compound  system  method  remark  log10 of the forward rate constant in s⁻¹ at 200 °C  log10 of the forward rate constant in s⁻¹ at 300 °C  log10 of the forward rate constant in s⁻¹ at 400 °C  log10 of the reactive sticking coefficient at 300 °C, neglecting site blocking by the layer
the reaction Mo(N(CH3)2)4* → Mo(CH3NCH2)(N(CH3)2)3* + H* on Mo(321) precovered with 5.4 CH3 per nm²  1.67 nm² cell  harmonic transition-state theory on optB88-vdW//rev-vdW-DF2  the same calculation in rev-vdW-DF2 missed its lab check on clean surfaces' barriers; the layer rearranges into a higher form than its reference, and a lower one may exist; the search may have missed a lower arrangement of the layer; may be too fast, as any rise to the separated fragments isn't counted  7.5  8.6  9.3  0.0